DFT results

compound & space group & functional & computed minimum vertical band gap [eV] \\
\hline
CdHgZn2S4 & Cm & GGA-PBE & 0.809 \\